Simulation summary

- Be (space group P63/mmc): r2SCAN (remark: doubtful) mean density of states in a window of roughly ±0.2 eV centred on EF 0.056 states/eV per atom
- rhombohedral Al₃Ni₂Co₂ (space group #166), +1.2% biaxial strain in the (0001) plane: PBEsol mean density of states in a window of roughly ±0.2 eV centred on EF 1.032 states/eV per atom, spin polarization near EF -48.00 %, max. atomic spin moment ms 1.385 μB, E_strain 2.527 meV/atom, average of the two in-plane principal stresses (tension taken as positive) 3.287 GPa
- monoclinic NiPtCo₂Fe₄ (space group #12), -2% biaxial strain in the (001) plane: PBE mean density of states in a window of roughly ±0.2 eV centred on EF 0.870 states/eV per atom, spin polarization near EF -55.01 %, max. atomic spin moment ms 2.630 μB, E_strain 13.62 meV/atom, average of the two in-plane principal stresses (tension taken as positive) -9.196 GPa
- SrZrC2I2 (space group Cm), +2.4% biaxial strain in the (001) plane: LDA mean density of states in a window of roughly ±0.2 eV centred on EF 0.334 states/eV per atom, E_strain 7.267 meV/atom, average of the two in-plane principal stresses (tension taken as positive) 2.130 GPa
- monoclinic PtNbS₄ (space group #10): r2SCAN+rVV10 mean density of states in a window of roughly ±0.2 eV centred on EF 0.599 states/eV per atom
- ZrTa2TiSi4 (space group Pmm2), -1.5% uniaxial strain along [010]: PBE mean density of states in a window of roughly ±0.2 eV centred on EF 0.522 states/eV per atom, E_strain 1.433 meV/atom, applied uniaxial stress (σ > 0 for tension) -1.967 GPa
- ZrTiN (space group Cmmm), +2% uniaxial strain along [010]: r2SCAN mean density of states in a window of roughly ±0.2 eV centred on EF 0.523 states/eV per atom
- monoclinic ordered PdGe₀.₅Si₀.₅ (space group #11), +2.25% biaxial strain in the (010) plane: r2SCAN mean density of states in a window of roughly ±0.2 eV centred on EF 0.261 states/eV per atom
- trigonal GaAuSSe (space group #164): PBE+D3(BJ) mean density of states in a window of roughly ±0.2 eV centred on EF 0.566 states/eV per atom
- cubic Ga₃Au (space group #225): PBEsol mean density of states in a window of roughly ±0.2 eV centred on EF 0.318 states/eV per atom, Fermi velocity averaged over the Fermi surface 11.09 10⁵ m/s, E − E(Amm2) 26.29 meV/atom
- tetragonal zinc oxide (ZnO) (space group #129): PBE+D3(BJ) (remark: doubtful) mean density of states in a window of roughly ±0.2 eV centred on EF 0.051 states/eV per atom
- monoclinic ordered PtGe₀.₂₅Si₀.₇₅ (space group #6): PBE mean density of states in a window of roughly ±0.2 eV centred on EF 0.236 states/eV per atom
- hexagonal BiInCu₄ (space group #187): PBE mean density of states in a window of roughly ±0.2 eV centred on EF 0.331 states/eV per atom
- cubic Bi₂Na (space group #227): PBE (remark: doubtful) mean density of states in a window of roughly ±0.2 eV centred on EF 0.637 states/eV per atom
- Ru2N (space group R-3m): PBE mean density of states in a window of roughly ±0.2 eV centred on EF 1.085 states/eV per atom, Fermi velocity averaged over the Fermi surface 4.293 10⁵ m/s
- hexagonal AlBe (space group #187), at 8 GPa: PBE mean density of states in a window of roughly ±0.2 eV centred on EF 0.384 states/eV per atom